Simulation summary

RPBE on r2SCAN geometries run on MoSi2 (I4/mmm), interstitial Ti (remark: not checked against measurements; may not be converged with the cell's size) finished: dissolution energy of Ti, referenced to bulk Ti = 5.53 eV
r2SCAN on r2SCAN+rVV10 geometries run on SiO2 with an amorphous structure, one Ne atom, lowest-energy site in one cell, centered 2.87 Å from the nearest atom of the pristine glass, shortest contact Ne–O 2.88 Å (remark: not checked against measurements; a learned potential made the glass) finished: incorporation energy relative to the isolated gas species (negative if bound) = -0.05 eV
r2SCAN on r2SCAN+rVV10 geometries run on organosilicate glass (SiCOH) with one methyl group to each Si (modelled as Si22C22O33H66), one NH3 molecule, at one cell's lowest site, centred 2.37 Å from the nearest atom of the undisturbed glass, closest contact H to O 2.27 Å (remark: not checked against measurements; the glass is a bond-switching model) finished: incorporation energy relative to the isolated gas species (negative if bound) = -0.22 eV
PBEsol on rescaled r2SCAN geometries run on AlSc (Pm-3m, cubic), H bound to the Sc vacancy, H neighboring 2 Al and 3 Sc, vacancy creation included, reference states: H2(g) for added H, elemental scandium for removed Sc (remark: not checked against measurements) finished: E_sol (no ZPE) = 1.32 eV, solution energy including r2SCAN zero-point energy = 1.35 eV
RPBE on r2SCAN geometries run on interstitial Y in amorphous TiN, atom relaxed after insertion at the largest voids, unweighted mean over sites (remark: not checked against measurements; a learned potential made the glass; the glass settled further at some sites) finished: E_sol (ref. bulk Y) = -0.84 eV
r2SCAN+rVV10 on r2SCAN geometries run on interstitial Cu atom in phosphosilicate glass with P/Si ratio 1/8, q = +1, E_F = E_g/2 above the VBM, average of the lowest-energy sites of all cells (remark: not checked against measurements; the glass is a bond-switching model) finished: E_sol (ref. bulk Cu) = 1.47 eV, dissolution energy with respect to a free Cu atom = -2.66 eV
r2SCAN run on columbium carbide (NbC) (Fm-3m, cubic), point defect Ru_C (remark: not checked against measurements) finished: defect formation energy of dissolved Ru, carbon chemical potential from diamond, Ru from its bulk = 4.85 eV
r2SCAN+rVV10 on r2SCAN geometries run on an extra Sn atom in hydrogenated amorphous silicon carbonitride (SiCN:H) with 39% H, charge +2, Fermi level at mid-gap, mean over cells' lowest sites (remark: not checked against measurements; the glass is a bond-switching model; the glass settled further in some cells) finished: E_sol (ref. bulk Sn) = 3.29 eV, dissolution energy with respect to a free Sn atom = -0.10 eV
optB86b-vdW on r2SCAN geometries run on zirconium boride (ZrB2) (P6/mmm, hexagonal), point defect Ru_B, Δμ_i ≤ 0 and vacancy E_f ≥ 0 as the only bounds on the rich limits, no limits from other compounds (remark: not checked against measurements; may not be converged with the cell's size) finished: defect formation energy of dissolved Ru, Zr-rich chemical potentials, bulk Ru reference = 4.18 eV, defect formation energy of dissolved Ru, B-rich chemical potentials, bulk Ru reference = 5.76 eV
PBEsol on r2SCAN geometries run on titanium diboride (TiB2) (P6/mmm, hexagonal), point defect Ag_Ti (remark: not checked against measurements; may not be converged with the cell's size) finished: solution energy of Ag relative to bulk Ag and bulk Ti = 6.82 eV
RPBE on r2SCAN geometries run on tungsten hemicarbide (W2C) (P-31m, trigonal), point defect Ag_i (remark: not checked against measurements) finished: dissolution energy of Ag, referenced to bulk Ag = 6.16 eV
r2SCAN+rVV10 on rescaled r2SCAN geometries run on titanium trialuminide (TiAl3) (I4/mmm, tetragonal), point defect N_i, most favorable position, N surrounded by 4 Al and 2 Ti atoms, supplied by NH3 decomposition with H2 evolution (remark: not checked against measurements) finished: E_sol (no ZPE) = -0.03 eV, solution energy including r2SCAN zero-point energy = -0.46 eV
r2SCAN run on scandium trialuminide (Al3Sc) (Pm-3m, cubic), point defect Cu_Al (remark: not checked against measurements) finished: solution energy of Cu relative to bulk Cu and bulk Al = 0.08 eV
RPBE on r2SCAN geometries run on tantalum(IV) carbide (TaC) (Fm-3m, cubic), point defect Mn_Ta (remark: not checked against measurements) finished: solution energy of Mn relative to bulk Mn and bulk Ta = 2.13 eV
r2SCAN run on nickel monosilicide (NiSi) (Pnma, orthorhombic), point defect Ga_Ni (remark: not checked against measurements) finished: solution energy of Ga relative to bulk Ga and bulk Ni = 2.76 eV
r2SCAN+rVV10 run on hydrogenated amorphous silicon carbonitride (a-SiCN:H, 39 at.% H, Si36N22C28H54 cell), one HCl molecule, at the minimum-energy site of one simulation cell, centre 2.79 Å from the closest atom of the guest-free glass, closest contact H···H = 1.54 Å (remark: not checked against measurements; the glass is a bond-switching model; for the intact gas, which may also react with the glass) finished: incorporation energy relative to the isolated gas species (negative if bound) = -0.47 eV, ZPE term in the dissolution energy = 0.04 eV
r2SCAN run on single In impurity atom in H-free SiOC glass with 9% C, q = +3, E_F = E_g/2 above the VBM, average of the lowest-energy sites of all cells (remark: not checked against measurements; the glass is a bond-switching model) finished: E_sol (ref. bulk In) = 6.23 eV, dissolution energy with respect to a free In atom = 3.83 eV
r2SCAN on r2SCAN+rVV10 geometries run on organosilicate glass (SiCOH) with CH3/Si = 2/3 (Si27C18O45H54 model), one N2 molecule, lowest-energy site in one cell, centered 2.72 Å from the nearest atom of the pristine glass, shortest contact N–H 2.64 Å (remark: not checked against measurements; the glass is a bond-switching model) finished: incorporation energy relative to the isolated gas species (negative if bound) = -0.02 eV
DD-PBE0 on r2SCAN geometries run on an extra Ru atom in amorphous HfSiO4, charge +1, Fermi level at mid-gap, mean over cells' lowest sites (remark: not checked against measurements; a learned potential made the glass) finished: dissolution energy with respect to a free Ru atom = -2.77 eV
r2SCAN+rVV10 on rescaled r2SCAN geometries run on AlOs (Pm-3m, cubic), point defect Cl_i, energetically preferred site, Cl with 2 Al and 4 Os neighbors, referenced to Cl2 gas (remark: not checked against measurements) finished: E_sol (no ZPE) = 5.82 eV, solution energy including r2SCAN zero-point energy = 5.87 eV
r2SCAN run on AlIr (Pm-3m, cubic), S bound to the Ir vacancy, S neighboring 8 Al and 1 Ir, vacancy creation included, reference states: S2(g) for added S, elemental iridium for removed Ir (remark: not checked against measurements; the real crystal is probably full of vacancies, unlike this ideal one) finished: E_sol (no ZPE) = 3.27 eV, heat of solution with zero-point correction = 3.29 eV
PBEsol on rescaled r2SCAN geometries run on TaN (P-62m), interstitial O, most stable site, O next to 4 Ta and 6 N, O taken from H2O with release of H2 (remark: not checked against measurements) finished: E_sol (no ZPE) = 0.43 eV, solution energy including r2SCAN zero-point energy = 0.26 eV
PBEsol on r2SCAN geometries run on titanium disilicide (TiSi2) (Fddd, orthorhombic), point defect Mg_Si, Δμ_i ≤ 0 and vacancy E_f ≥ 0 as the only bounds on the rich limits, no limits from other compounds (remark: not checked against measurements) finished: defect formation energy of dissolved Mg, Ti-rich chemical potentials, bulk Mg reference = 0.90 eV, defect formation energy of dissolved Mg, Si-rich chemical potentials, bulk Mg reference = 1.90 eV
r2SCAN run on zirconium(IV) carbide (ZrC) (Fm-3m, cubic), point defect H_i, lowest-energy site, H coordinated by 1 C, relative to gas-phase H2 (remark: not checked against measurements) finished: E_sol (no ZPE) = 0.58 eV, heat of solution with zero-point correction = 0.75 eV